Calculated properties

cubic Hf3N4 (I-43d), Ni substituting for Hf, 1 in 12 by optB88-vdW (remark: doubtful: it includes the strain energy of another functional's geometry) => substitution energy 7.0 eV
CrV₃Se₈ (R3̄m), 2D slab, 1L by vdW-DF-C09 (remark: doubtful: it includes the strain energy of another functional's geometry) => formation energy -0.5 eV per atom
AlFe₂Si (P4/mmm), Cu(Fe), 1 of 16 replaced by r²SCAN+rVV10 (remark: doubtful: it includes the strain energy of another functional's geometry) => substitution energy 0.0 eV
Bi₅Sb₇(010) (Cm), film thickness 13.2 Å by r²SCAN (remark: doubtful: the cells may differ in a second way, such as a distortion that only some of them made, so their differences needn't come from the stated change) => surface energy 0.4 J/m²